Simulation summary

formula & space group & case & functional & remark & result & expt. \\
\hline
nickel oxide NiO$_2$ & Cmcm, no. 63 & - & PBE+D3(BJ) & - & energy of formation -0.50 eV per atom & - \\
ordered Mg$_{0.5}$Zn$_{0.5}$O & Pmmn, no. 59 & ε = +3.6% along [001], all other strain components zero & r²SCAN & - & hole mass (harmonic mean over directions) 1.347 m_e; energy relative to the unstrained cell 11.62 meV/atom; uniaxial stress, positive in tension 10.63 GPa & - \\
cesium manganese arsenide CsMnAs & P4/nmm, no. 129 & - & r²SCAN & - & largest spin moment on one atom 3.801 μB & - \\
hafnium zirconium oxide Hf$_2$ZrO$_6$ & I4/mmm, no. 139 & external pressure of 4 GPa & GGA-PBEsol & - & mean electron mass 0.87 electron masses & - \\
magnesium zinc oxide Mg$_2$ZnO$_3$ & P$\bar{3}$m1, no. 164 & biaxially strained by +2% in the (0001) plane, cell otherwise fixed & GGA-PBEsol & - & static permittivity 9.7 & - \\
NaLiMn4S8 & F-43m & +0.5% biaxial strain in the (110) plane & GGA-PBEsol & - & computed band gap 0.00 eV & - \\
molybdenum tungsten oxide Mo$_2$WO$_9$ & P$\bar{3}$m1, no. 164 & - & GGA-PBEsol & - & lattice constant a 5.369 Å; lattice constant c 6.574 Å; density 5.259 g/cm³; mean distance to the nearest neighbour 1.896 Å & - \\
C3 N3 Nb4 V2 & P3m1, no. 156 & - & GGA-PBEsol & - & volume 10.1 Å³ per atom & - \\
anatase TiO$_2$ & - & biaxially strained by +1.5% in the (001) plane, cell otherwise fixed & Buckingham (force field) & - & energy relative to the unstrained cell 7.914 meV/atom; mean in-plane stress, positive in tension 7.116 GPa & - \\
hafnium zirconium niobium nitride HfZrNbN$_3$ & P3m1, no. 156 & - & PET-MAD-S 1.6 (machine-learned potential) & - & lowest optical phonon at the zone centre (negative if imaginary) 106.8 cm⁻¹ & - \\
ordered InP$_{0.875}$As$_{0.125}$ & Fmm2, no. 42 & (001)-plane biaxial strain: +2% & GFN1-xTB (tight binding) & - & energy relative to the unstrained cell 4.734 meV/atom; mean in-plane stress, positive in tension 1.417 GPa & - \\
intermetallic Fe$_3$PtCo & P4mm, no. 99 & - & MACE-MPA-0 (machine-learned potential) & - & elastic constant C44 119.1 GPa & - \\
ordered Cd$_{0.2}$Zn$_{0.8}$Se & R3m, no. 160 & - & PET-OMat-S (machine-learned potential) & - & energy of formation -0.68 eV per atom & - \\
TaIrS4 & Pmn21 & -0.8% biaxial strain in the (001) plane & PBE+D3(BJ) & - & lattice constant a 3.433 Å; lattice constant b 11.14 Å; lattice constant c 11.55 Å; density 7.536 g/cm³; mean distance to the nearest neighbour 2.389 Å; shortest distance from S to its first shell of neighbours 2.347 Å & - \\
InGaSb2 & Cm & Cm order with 54% unlike pairs & GGA-PBEsol & - & energy of formation -0.08 eV per atom & - \\
NbP & P-6m2 & -2.25% biaxial strain in the (10-10) plane, other dimensions held & optB88-vdW & - & density of states within about 0.2 eV of the Fermi level 0.349 states/eV per atom; mean Fermi velocity 3.185 10⁵ m/s; energy relative to the unstrained cell 24.58 meV/atom; mean in-plane stress, positive in tension -11.26 GPa & - \\
ordered Si$_{0.5}$Ge$_{0.5}$ & I$\bar{4}$m2, no. 119 & - & PW91 & - & elastic Debye temperature 442.8 K & - \\
lithium niobium oxide LiNbO$_3$ & Pnma, no. 62 & - & LDA & doubtful: it includes the strain energy of another functional's geometry & energy of formation -2.88 eV per atom & LiNbO3 (hexagonal, R3c): formation enthalpy = -1365.2 kJ/mol (298 K) \\
delta-Sb$_2$Te & - & (0001)-plane biaxial strain: -0.5% & r2SCAN+rVV10 & doubtful & density of states within about 0.2 eV of the Fermi level 0.096 states/eV per atom & - \\
ordered Hf$_{0.5}$Zr$_{0.5}$Se$_2$ & - & 2D slab & GGA-PBE & - & ionization potential 5.70 eV & - \\
intermetallic CeCuBi & F$\bar{4}$3m, no. 216 & - & GGA-PBEsol & doubtful & density of states within about 0.2 eV of the Fermi level 2.320 states/eV per atom; spin polarisation near the Fermi level 27.62 % & - \\
Sb & R$\bar{3}$m, no. 166 & - & r2SCAN+D3(BJ) & doubtful & density of states within about 0.4 eV of the Fermi level 0.440 states/eV per atom & - \\
CaAuAs & P63/mmc & - & GGA-PBEsol & without LO-TO splitting & top optical phonon 215 cm⁻¹ & - \\
LiGaSSe & P3m1 & +1% biaxial strain in the (0001) plane & PBE+D3(BJ) & - & strain normal to the (0001) plane -0.467 % & - \\